A (010) film of CoTe2 (about 9 Å thick, with Se for the outermost Te) was studied in PBEsol, where its density of states N(E) averaged over approximately EF ± 0.2 eV equals 0.819 states/eV per atom.
Ge5SSe2Te2(010) [Cm, #8] (6.0 Å thick) was studied in PBEsol (remark: doubtful: the cell's symmetry or starting geometry may have kept it from a lower structure), where its avg. NN distance rNN equals 2.515 angstrom, its separation of the film's two opposite outermost atomic planes equals 4.069 angstrom and its minimum atomic pair distance r_min equals 2.230 angstrom.